Simulation summary

1. gas-phase proton-transfer reaction WOCl3F + HF → WOCl2F2 + HCl: transition-state theory with Eckart tunneling on r²SCAN-D4//ωB97X-D3(BJ) (remark: the same calculation in ωB97M-V missed its lab check on rates) log₁₀[k_∞(100 °C)/(cm³ molec⁻¹ s⁻¹)] -15.0, log₁₀[k_∞(200 °C)/(cm³ molec⁻¹ s⁻¹)] -14.6, log₁₀[k_∞(300 °C)/(cm³ molec⁻¹ s⁻¹)] -14.4, log₁₀[k_∞(400 °C)/(cm³ molec⁻¹ s⁻¹)] -14.2
2. β-Si3N4 in P63/m, Ag on Si's site, charge +1, spin 2, about Cs symmetry, nucleus: Si with 4 N at 1.69 to 1.74 Å, 3.6 Å from the atom with the most spin, mean of 2 alike: HSE06 (remark: the ground state is unsure; the isotropic part lacks core polarization) Fermi-contact hyperfine coupling a for silicon-29 5.69 MHz, anisotropic ²⁹Si hyperfine constant b (A∥ = a + 2b) 0.24 MHz
3. clean (100) surface of germanium with p(2×2) ordering of buckled dimers, surface Ge atom (bonded to 3 Ge, and to As of the adsorbate; 0.7 Å below the adsorbate-free surface's top heavy atom) beside intact adsorbed AsH3, surface coverage 0.78 nm⁻²: r²SCAN+rVV10 (remark: at best metastable, as a reacted form is lower) shortest Ge–Ge bond 2.47 Å, maximum Ge–Ge bond length 2.59 Å, Ge–As(ads) bond length 2.53 Å
4. Gd in place of Ga at the 180° domain wall on (21-30) in wurtzite GaN, an IDB* with a kink every 2½ cells, whose step moves those kinks, charge 0, one defect per 87 Å² of wall: HSE06 on r²SCAN+rVV10 geometries (remark: not checked against measurements) barrier to the wall stepping through the defect in the more favorable direction 0.854 eV, harder-direction activation barrier for a domain-wall step across the defect 0.872 eV, ΔE_barrier for the DW to pass the defect, overall, easier direction 1.269 eV, largest overall uphill energy for the domain wall to get past the defect, harder of the two directions 1.362 eV, E_b of the pristine domain wall (same wall area) 1.137 eV
5. monoclinic ZrO2 in P21/c, Ba on Zr's site, charge -1, spin 1/2, about C1 symmetry, nucleus: Zr with 7 O at 2.01 to 2.74 Å, 2.74 Å from the atom with the most spin: DD-PBE0 on HSE06 geometries (remark: this charge is never the stable one; the isotropic part lacks core polarization) axial hyperfine parameter b of ⁹¹Zr (defined by A∥ = a + 2b) 0.29 MHz
6. amorphous 3:2:1 indium-gallium-zinc oxide, O atom (neighbours In at 2.16 Å (which has 5 O), In at 2.17 Å (6 O), In at 2.28 Å (4 O), In at 2.59 Å (5 O); 3.4 Å from the defect) at an O vacancy (charge 0; the missing O was bonded to 2 In and 2 Ga; nearest metals In at 2.1 Å, In at 2.1 Å, Ga at 2.1 Å, Ga at 2.4 Å and In at 3.5 Å): r²SCAN with a full core hole (remark: such values missed their lab check; a learned potential made the glass) ΔE_onset (O K-edge XAS, relative to the same atom without the defect) -0.71 eV, defect-induced shift of the same atom's O K-edge absorption centroid 0.06 eV
7. the aqueous cleavage of the Si-N bond of Si(NH2)3-NH2 (a cluster model of silicon nitride) by NH3, 3 further explicit waters, etchant at 1 mol/L, associative path: r²SCAN-D4/SMD//B3LYP-D4 (remark: this method missed its lab check; the change with temperature is unreliable; ωB97M-V's Si-N barriers are far below those from measured etch rates) log10 of the Eyring rate constant per bond (s⁻¹) at 80 °C and 1 M etchant 3.2
8. an extra Ga atom in amorphous LaAlO3, charge +3, mean over cells: r2SCAN (remark: a learned potential made the glass) Bader net charge q_B of Ga at the initial site of the migration path 1.90 e, M_tot (initial state of migration) 0.0 μB, first-neighbor distance of Ga at the starting point of the migration path 1.87 Å, lattice strain energy of the amorphous network before the migration jump 6.34 eV